Simulation summary

r²SCAN predicts that yttrium nickel silicide (Y3Ni5Si) (space group No. 74) has a ρλ along the worst axis of 27.3 ×10⁻¹⁶ Ω m².